DFT results

When the orthorhombic ordered CdSn0.5Ge0.5N2 (010) surface (Pmn21) is calculated with r2SCAN+rVV10, the surface energy γ is 1.27 J m-2. We ran DFT (r2SCAN) on the orthorhombic Li2CuSnBS5 (201) surface (C2221) and found that its surface energy γ is 0.39 J m-2. We ran DFT (r2SCAN) on the (151) surface of Ca4Hf3Ta2N10 (C2/m) and found that its surface energy γ is 1.05 J m-2. We ran DFT (r2SCAN) on the triclinic TaW2Mo (22-1) surface (P1) and found that its surface energy γ is 3.30 J m-2. When the monoclinic CaReO4 (110) surface (P21/c) is calculated with DFT (r2SCAN), the surface energy γ is 0.62 J m-2. We ran DFT (r2SCAN) on the (314) surface of NbV3Re4 (I4/mmm) and found that its surface energy γ is 3.52 J m-2. When the rhombohedral SrCu9Al4 (10-10) surface (R3c) is calculated with DFT (r2SCAN), the surface energy γ is 1.39 J m-2. We ran DFT (r2SCAN) on the monoclinic Na3PtO4 (010) surface (P2/c) and found that its surface energy γ is 0.64 J m-2. When the (110) surface of Ba2Bi (I4/mmm) is calculated with DFT-PBEsol (remark: perhaps lowered by a distortion), the surface energy γ is 0.37 J m-2. We ran r2SCAN+rVV10 on the orthorhombic C4N4S3 (001) surface (Pbcn) and found that its surface energy γ is 0.16 J m-2. When the (100) surface of PbIn16Se7S16 (Cmm2) is calculated with DFT (r2SCAN) (remark: perhaps lowered by a distortion), the surface energy γ is 0.44 J m-2. When the hexagonal YZrRe3Os (11-22) surface (P-6m2) is calculated with DFT (r2SCAN), the surface energy γ is 2.68 J m-2.